DFT results

Calculations on a neutral Cu interstitial in BaSrGa4O8 [Imm2] (28-atom cell, from the pure elements) with GGA-PBEsol yield a ΔEf of 2.6 eV.